First-principles data

- the gas-phase reaction SbCl2(OSiMe3) → SbCl2 + OSiMe3: ωB97M-V//PBE0-D3(BJ) (remark: not checked against measurements) bond-breaking enthalpy at 298 K 372.9 kJ mol⁻¹, ΔG (298 K, 1 bar) 318 kJ mol⁻¹, ΔG (500 K, 1 bar) 278 kJ mol⁻¹, ΔG (700 K, 1 bar) 239 kJ mol⁻¹
- the aqueous conversion of [MoCl(OH)3(H2O)2] (distorted octahedral, triplet) to [MoOCl(OH)(H2O)3] (octahedral, singlet), balanced by liquid water: r2SCAN-D4/SMD//B3LYP-D4 with no outer waters (remark: not checked against measurements) standard Gibbs free energy change at 25 °C 51.6 kJ mol⁻¹
- amorphous MoO₃ with 4.1 OH/nm² (model of the native oxide on Mo), reaction O-[C6H11]* + MoCl5 → O-MoCl4* + [C6H11]Cl at a full inhibitor layer of 3-hexyne (bound by hexyne + H* → C6H11*; 2.7 per nm²), in-plane cell area 1.46 nm²: r2SCAN+rVV10 (remark: not checked against measurements; a structure isn't fully relaxed; from a constrained structure, not a true saddle; one patch of a glass that a learned potential made) apparent barrier (transition state vs. separated reactants) 1.83 eV, activation barrier relative to the adsorbed state 2.69 eV
- amorphous carbon-doped silicon oxide (SiCOH) with a methyl/Si molar ratio of one third (represented by Si₃₀C₁₀O₅₅H₃₀), one triplet O2 molecule, single-cell bottleneck, ring: 8 Si + 8 O, centre to nearest atom of unperturbed glass: 1.38 Å, shortest contact: O–H 2.36 Å: r2SCAN on r2SCAN+rVV10 geometries (remark: not checked against measurements; the glass is a bond-switching model; the search can miss sites where the gas takes an electron or reacts) percolation barrier for permeation through the glass, measured from the free gas 0.64 eV, percolation barrier for diffusion through the glass, measured from the deepest site 0.72 eV